Computed values

According to r²SCAN, Sc2In3Al2N7 (scandium indium aluminum nitride) (R3m, no. 160) (uniaxial strain ∥ [0001]: +0.5%) has a theoretical min. direct gap of 2.448 eV.

At the GGA-PBE level, W3Ag (P2/m) shows a lowest ω_opt(Γ) (< 0 if imaginary) of 28.81 cm-1.

According to GGA-PBE, Nb2Se5 (C2/m) has a mean radius of the first coordination shell around the selenium site of 2.455 Å.

At the r²SCAN+D4 level, ordered In0.75Ga0.25S (P3m1, no. 156) (in the unit cell of In3GaSe4) shows a theoretical min. direct gap of 0.839 eV.

At the PBE+D3(BJ) level, 1T-SnSe2 (P-3m1, no. 164) (uniaxially strained by -2.25% along [0001], zero transverse strain) (remark: without LO-TO splitting) shows a top zone-centre optical mode of 240 cm-1.

According to GGA-PBEsol, FeCoAgPb intermetallic (F-43m, no. 216) (remark: doubtful) has a DOS within ~0.2 eV of EF of 0.648 states/eV per atom and a spin polarization P close to the Fermi level of -47.27 %.

According to GGA-PBEsol, CdZn3SSe3 (R3m) has a directionally averaged hole effective mass (harmonic mean) of 0.238 m₀.

At the GGA-PBE level, ordered Hf0.4Zr0.6O2 (I4/mmm, no. 139) shows a theoretical energy band gap of 3.56 eV.

At the GGA-PBEsol level, GaAlNSb (Pmm2, no. 25) shows a density of 5.303 g/cm³, a ⟨dNN⟩ of 2.133 Å, an a-axis length of 3.221 Å, a b of 3.982 Å, a lattice parameter c of 5.674 Å and an average distance from the N site to its 4 nearest neighbors of 1.998 Å.

According to GGA-PBEsol, Mg6CdO7 (R-3m) has an atomic volume of 9.9 Å³/atom.

At the revPBE level, Ba3ZrHf2O9 (P4/mmm) (-1.5% uniaxial strain along [001]) (remark: doubtful) shows a directionally averaged hole effective mass (harmonic mean) of 1.171 m₀.

At the GGA-PBEsol level, VMo4Si10 (vanadium molybdenum silicide) (I4/mmm, no. 139) (pressurized to 7.5 GPa) shows a theoretical energy band gap of 0.00 eV.

According to GGA-PBEsol, ordered Sn0.25Si0.75O2 (C2/m, no. 12) has an atomic volume of 8.8 Å³/atom.

At the PBE0 level, W2MoSi6 (C222) (-0.5% biaxial strain in the (001) plane) shows a theoretical energy band gap of 1.04 eV.

According to GGA-PBEsol, Sc2BiFeO6 (scandium bismuth iron oxide) (Cm, no. 8) (remark: doubtful) has a directionally averaged hole effective mass (harmonic mean) of 1.793 m₀.

According to PBE+D3(BJ), WNb3S8 (P-6m2) (-1% biaxial strain in the (0001) plane) has an energy relative to the unstrained structure of 3.263 meV atom⁻¹ and a mean biaxial stress (tension positive) of -2.604 GPa.